Computed values

rev-vdW-DF2 gives the band of the bend of SiH bonded to three Si (2 modes per cell) at the reacting site after the step SiH2Cl2(g) → SiHCl2* + H* (at the two atoms of one dimer (bare Si and bare Si)) on clean (2 × 1) Si(001) surface (in-plane cell area of 2.4 nm²) (remark: the product may have lower forms) a harmonic wavenumber (intensity-weighted mean) of 591 cm-1.
PBEsol at r2SCAN's lattice predicts that the C_O–Zr_Hf center in baddeleyite-type hafnium dioxide (charge +4, at a 3-fold site of O, C1 symmetry, local vibrational mode: the 3rd highest of 3) (remark: its lab check passed, but had no case like this; may lie within the host's longitudinal optical band) has a harmonic wavenumber of 833 cm-1.
r2SCAN predicts that Ge on Ga's site next to interstitial H in β-Ga2O3 [C2/m] (charge 0, at a 4-fold site of Ga, C1 symmetry, local vibrational mode: the highest of 3, mainly a stretch of Ge-H) has a harmonic wavenumber of 2003 cm-1 and a harmonic wavenumber (D in place of the defect's H) of 1428 cm-1.
PBEsol at r2SCAN's lattice predicts that the B_Si–K_i center in α-quartz silicon dioxide [P3221, No. 154] (charge 0, C1 symmetry, local vibrational mode: the highest of 2, in a phonon gap) (remark: its lab check passed, but had no case like this; the structure may be metastable in r2SCAN) has a harmonic wavenumber of 950 cm-1.
HSE06 at r2SCAN's lattice gives the Al_In–C_O center in c-indium sesquioxide (charge +2, C1 symmetry, local vibrational mode: the 2nd highest of 7, an asymmetric O-C-O stretch) (remark: its lab check passed, but had no case like this; the structure may be metastable in r2SCAN) a harmonic wavenumber of 1431 cm-1.
PBEsol at r2SCAN's lattice gives the O_N–H_i center in wurtzite aluminium nitride (charge 0, Cs symmetry, local vibrational mode: the 3rd highest of 3) a harmonic wavenumber of 1243 cm-1.
RPBE at r2SCAN's lattice predicts that the Cd_In–O_P center in zinc-blende indium(III) phosphide [F-43m, No. 216] (charge 0, C3v symmetry, local vibrational mode: the highest of 2, 2-fold degenerate) (remark: the structure may be metastable in r2SCAN) has a harmonic wavenumber (64-site cell, one k-point) of 361 cm-1.
ωB97X-D3(BJ) predicts that gaseous ZnClI⁺ (doublet, cation of: chloroiodozinc) has a harmonic wavenumber (mode 1 of 4 in ascending order) of 62 cm-1, a harmonic wavenumber (mode 2 of 4 in ascending order) of 67 cm-1, a harmonic wavenumber (mode 3 of 4 in ascending order) of 184 cm-1 and a harmonic wavenumber (mode 4 of 4 in ascending order) of 497 cm-1.
HSE06 at r2SCAN's lattice gives the Zn_Ga–H_i center in InGaZnO4 (indium gallium zinc oxide) [P2/m, No. 10] (Ga and Zn ordered in rows, charge 0, Cs symmetry, local vibrational mode: the 2nd highest of 3, a bend or wag of H across its bond to O) a harmonic wavenumber of 892 cm-1.
rev-vdW-DF2 predicts that the band of the bend of SiH bonded to three C (mixed with the motion of the slab's own bonds; skeletal bend at C bonded to four Si; the 3rd highest in wavenumber of 3 such; one mode per cell) at the reacting site after the step SiH4(g) → SiH3* + H* (at two bonded surface atoms (bare Si and bare C)) on 4H-SiC(11-20) with adsorbed H covering the rest of the surface (in-plane cell area of 1.1 nm²) (remark: the product may have lower forms; less sure, as it couples to atoms that were held) has a harmonic wavenumber of 711 cm-1.
r2SCAN gives the Hf_Si–Mg_Si center in beta-trisilicon tetranitride (charge -1, C1 but nearly Cs symmetry, local vibrational mode: the highest of 2, mostly of atoms other than the defect's Mg) a harmonic wavenumber of 1219 cm-1.
r2SCAN gives interstitial H in α-Al2O3 [R-3c] (charge +1, C1 symmetry, local vibrational mode: the 3rd highest of 3, a bend or wag of H across its bond to O) a harmonic wavenumber of 976 cm-1 and a harmonic wavenumber (¹⁸O in place of ¹⁶O at an O 1.00 Å from the defect's H) of 971 cm-1.
r2SCAN+rVV10 predicts that the band of the torsion of OH bonded to Ga (mixed with the Ga-O stretch of OH2 bonded to Ga; the 3rd highest in wavenumber of 4 such; 2 modes per cell) on GaN(0001) with OH and H2O coadsorbed in a 3:1 ratio and occupying all top-layer Ga sites (in-plane cell area of 1.0 nm²) (remark: the slab has an unscreened polarization field) has a harmonic wavenumber (intensity-weighted mean) of 464 cm-1.
r2SCAN+rVV10 gives the band of the bend of OH bonded to Zr (3 modes per cell) on hydroxylated (-111) surface of monoclinic ZrO2 with 2.3 terminal OH/nm², 2.3 bridging OH/nm² and 2.3 H2O/nm² (in-plane cell area of 1.3 nm²) (remark: such values missed their lab check in r2SCAN+rVV10) a harmonic wavenumber (intensity-weighted mean) of 688 cm-1 and a harmonic wavenumber with D in place of H of 528 cm-1.
ωB97X-D3(BJ) gives gaseous CF2I⁺ (singlet, cation of: difluoroiodomethyl radical) a harmonic wavenumber (mode 1 of 6 in ascending order) of 309 cm-1, a harmonic wavenumber (mode 2 of 6 in ascending order) of 361 cm-1, a harmonic wavenumber (mode 3 of 6 in ascending order) of 585 cm-1, a harmonic wavenumber (mode 4 of 6 in ascending order) of 731 cm-1, a harmonic wavenumber (mode 5 of 6 in ascending order) of 1379 cm-1 and a harmonic wavenumber (mode 6 of 6 in ascending order) of 1494 cm-1.
r2SCAN+rVV10 gives the band of the Ge-H stretch of GeH bonded to two Ge and Si (one mode per cell) at the reacting site before the step Si-H* + Hf(NMe2)4 → Si-Hf(NMe2)3* + HNMe2 on (2×1)-reconstructed Si0.5Ge0.5(100) surface with each dimer atom capped by a single H (in-plane cell area of 1.2 nm²) (remark: one random arrangement of the alloy) a harmonic wavenumber of 2060 cm-1, an anharmonic wavenumber (Morse estimate) of 1980 cm-1 and a harmonic wavenumber with D in place of H of 1467 cm-1.
PBEsol predicts that the band of the bend of OH bonded to three Mg and Mo (the higher in wavenumber of 2 such; one mode per cell) at the reacting site after the step O-H* + MoO2Cl2 → O-MoO2Cl* + HCl on hydroxylated MgO(111), with 13.1 bridging OH per nm² (in-plane cell area of 0.9 nm²) (remark: such values missed their lab check in r2SCAN+rVV10; the product may have lower forms) has a harmonic wavenumber of 816 cm-1.
ωB97X-D3(BJ) predicts that gaseous IrO2Cl⁻ (doublet, anion of: chlorodioxoiridium) has a harmonic wavenumber (mode 1 of 6 in ascending order) of 152 cm-1, a harmonic wavenumber (mode 2 of 6 in ascending order) of 178 cm-1, a harmonic wavenumber (mode 3 of 6 in ascending order) of 261 cm-1, a harmonic wavenumber (mode 4 of 6 in ascending order) of 375 cm-1, a harmonic wavenumber (mode 5 of 6 in ascending order) of 901 cm-1 and a harmonic wavenumber (mode 6 of 6 in ascending order) of 987 cm-1.
ωB97X-D3(BJ) predicts that gaseous GaFI2⁻ (doublet, anion of: fluorodiiodogallium) has a harmonic wavenumber (mode 1 of 6 in ascending order) of 53 cm-1, a harmonic wavenumber (mode 2 of 6 in ascending order) of 122 cm-1, a harmonic wavenumber (mode 3 of 6 in ascending order) of 126 cm-1, a harmonic wavenumber (mode 4 of 6 in ascending order) of 196 cm-1, a harmonic wavenumber (mode 5 of 6 in ascending order) of 223 cm-1 and a harmonic wavenumber (mode 6 of 6 in ascending order) of 575 cm-1.
r2SCAN+rVV10 predicts that a gain peak (mostly the symmetric C-H stretch of CH3 bonded to N) in the infrared difference spectrum (after less before, reacting groups only, field normal to the surface, 20 cm-1 line width) of the step Ge-H* + Hf(NMe2)4 → Ge-Hf(NMe2)3* + HNMe2 on H-passivated Ge(100)-2×1 surface made up of H–Ge–Ge–H dimers (in-plane cell area of 1.3 nm²) (remark: the product may have lower forms) has a harmonic wavenumber of 2948 cm-1.
ωB97X-D3(BJ) predicts that gaseous Ta(O)H⁻ (doublet, anion of: hydridooxotantalum) has a harmonic wavenumber (mode 1 of 3 in ascending order) of 476 cm-1, a harmonic wavenumber (mode 2 of 3 in ascending order) of 967 cm-1 and a harmonic wavenumber (mode 3 of 3 in ascending order) of 1595 cm-1.
r2SCAN+rVV10 predicts that the band of the C-C stretch of CH3 bonded to C (mixed with the rock of CH3 bonded to C; skeletal bend at S bonded to C and three Ru; one mode per cell) at the reacting site after the step EtSH → SEt* + H* (EtSH dissociates at a bond to H) on adsorbate-free Ru(0001) (in-plane cell area of 1.0 nm²) (remark: such values missed their lab check in r2SCAN+rVV10; the product may have lower forms) has a harmonic wavenumber of 1055 cm-1 and a harmonic wavenumber with D in place of H of 899 cm-1.
PBEsol at r2SCAN's lattice gives the Al_Si–H_i center in sinoite (disilicon dinitride oxide) (charge 0, C1 symmetry, local vibrational mode: the highest of 2, mainly a stretch of N-H) a harmonic wavenumber of 3194 cm-1.